## TaW2MoSe8 in Pmm2, (010) in-plane biaxial strain of +1%
PBE+D3(BJ) results
E_strain: 2.640 meV/atom
avg. in-plane stress (+ = tension): 2.151 GPa

## CdHgS2 in P-4m2, +2.25% shear strain between [110] and [001]
DFT-PBEsol results
E_strain: 0.990 meV/atom
shear stress: 0.564 GPa

## cubic SrTiO3, [110] axis strained uniaxially by +2%
rigid-ion Morse (force field) results
E_strain: 3.662 meV/atom
uniaxial stress σ (positive in tension): 4.802 GPa

## Cd2MgSe3 in P3m1, +4.5% [1-100] uniaxial strain, lateral dimensions fixed
DFT-PBE results
remark: doubtful: it includes the strain energy of another functional's geometry
E_strain: -7.224 meV/atom